First-principles data

Formula; System; Theory; Remark; Result
Si(100)-(2×1) slab with one OH at the same end of every dimer in a row and one H at the opposite end; "F atom (bonded to Si of the surface; one of 2 alike) of reacted F2 (split into 2 × F (on Si)), surface concentration Γ = 0.85 nm⁻²"; r2SCAN on r2SCAN+rVV10 geometries; other products may be lower; "atoms-in-molecules (AIM) charge on F in the ground state -0.85 e; Bader charge of F with the core hole (hole charge included) -0.04 e; ΔN_Bader of the adsorbate (core-hole state minus ground state, overestimates charge transfer) 0.21; initial-state ΔBE(F 1s) range across like atoms (max − min) 0.29 eV"
fluorinated (-111) face of monoclinic-phase HfO2 carrying 18.3 fluorine atoms per square nanometer; "surface F atom (bonded to Hf; 0.5 Å below the adsorbate-free surface's top heavy atom) beside intact adsorbed acetic acid, surface concentration Γ = 0.76 nm⁻²"; r2SCAN on r2SCAN+rVV10 geometries; "the surface is metastable, as it has a lower form; a bond of the surface opens"; "atoms-in-molecules (AIM) charge on F in the ground state -0.68 e; Bader charge of F with the core hole (hole charge included) 0.04 e"
clean (0001) face of Al2O3 in the alpha phase; "F atom (bonded to Mo; F-Mo 1.85 Å) of intact adsorbed MoF6, surface concentration Γ = 0.73 nm⁻²"; r2SCAN on r2SCAN+rVV10 geometries; "partly dissociated, with a bond stretched by over 18%; at best metastable, as a reacted form is lower; a bond of the surface opens"; atoms-in-molecules (AIM) charge on F in the ground state -0.54 e
dried amorphous SiO2 surface with strained, exposed Si and a free OH density of 1.4 nm⁻²; "F atom (in F2Hf; bonded to Hf; one of 2 alike) of reacted HfF4 (split into F2Hf (on O) and 2 × F (on Si)), surface concentration Γ = 0.69 nm⁻²"; r2SCAN on r2SCAN+rVV10 geometries; "one small patch, and a learned potential made the glass; the surface is metastable, as it has a lower form; other products may be lower"; "atoms-in-molecules (AIM) charge on F in the ground state -0.69 e; Bader charge of F with the core hole (hole charge included) 0.06 e; ΔN_Bader of the adsorbate (core-hole state minus ground state, overestimates charge transfer) 0.24; initial-state ΔBE(F 1s) range across like atoms (max − min) 0.17 eV"
clean Mo(110) surface; "F atom (bonded to Mo, and to Mo of the surface; F-Mo 2.14 Å, F-surface Mo 2.03 Å; one of 2 alike) of intact adsorbed MoF6, surface concentration Γ = 0.89 nm⁻²"; r2SCAN on r2SCAN+rVV10 geometries; at best metastable, as a reacted form is lower; "atoms-in-molecules (AIM) charge on F in the ground state -0.73 e; Bader charge of F with the core hole (hole charge included) -0.06 e; ΔN_Bader of the adsorbate (core-hole state minus ground state, overestimates charge transfer) 0.45"